With DFT-r2SCAN, we obtain for YTa3O9 in P21/m an energy of the self-trapped hole level above the valence band maximum of 2.37 eV and a hole self-trapping energy of 1.018 eV.